Calculated properties

According to r2SCAN+U, CuRuO3 (space group Im-3) has an optical reflectivity R at 450 nm of 31 %, an optical reflectivity R at 550 nm of 27 %, an optical reflectivity R at 633 nm of 27 % and an optical reflectivity R at 650 nm of 27 %. At the DFT-r2SCAN level, ErCo2B2 (space group I4/mmm, #139) shows an optical reflectivity R at 450 nm of 41 %, an optical reflectivity R at 550 nm of 47 %, an optical reflectivity R at 633 nm of 51 % and an optical reflectivity R at 650 nm of 51 %. According to DFT-r2SCAN, Mg2Pd4AuSb (space group R-3m, #166) has an optical reflectivity R at 450 nm of 45 %, an optical reflectivity R at 550 nm of 45 %, an optical reflectivity R at 633 nm of 53 % and an optical reflectivity R at 650 nm of 56 %. At the DFT-r2SCAN level, Y2MgRuC (space group P4/mmm) shows an optical reflectivity R at 450 nm of 51 %, an optical reflectivity R at 550 nm of 50 %, an optical reflectivity R at 633 nm of 54 % and an optical reflectivity R at 650 nm of 54 %. At the r2SCAN+rVV10 level, Ba4CuZn (space group P4/mmm) shows an optical reflectivity R at 450 nm of 43 %, an optical reflectivity R at 550 nm of 47 %, an optical reflectivity R at 633 nm of 53 % and an optical reflectivity R at 650 nm of 54 %. At the r2SCAN+U level, MnNbO4 (space group I-4m2) shows an optical reflectivity R at 450 nm of 22 %, an optical reflectivity R at 550 nm of 16 %, an optical reflectivity R at 633 nm of 18 % and an optical reflectivity R at 650 nm of 21 %. At the DFT-r2SCAN level, MnCoGe (space group P-62m) shows an optical reflectivity R at 450 nm of 54 %, an optical reflectivity R at 550 nm of 54 %, an optical reflectivity R at 633 nm of 53 % and an optical reflectivity R at 650 nm of 53 %. At the DFT-r2SCAN level, V2Co2Rh (space group P4/mbm) shows an optical reflectivity R at 450 nm of 68 %, an optical reflectivity R at 550 nm of 66 %, an optical reflectivity R at 633 nm of 63 % and an optical reflectivity R at 650 nm of 63 %.